Calculated properties

Mn2Mo (I4/mmm, no. 139); PET-OMat-S (machine-learned potential); E_form 0.11 eV atom⁻¹